Computed values

With DFT (r2SCAN), we obtain for monoclinic W2V4O11N in Cm, no. 8 a D(E) averaged from about 0.4 eV below to about 0.4 eV above E_F of 0.340 states/eV per atom, a spin polarisation near the Fermi level of 99.58 % and a largest local spin magnetic moment μ_spin of 1.499 Bohr magnetons.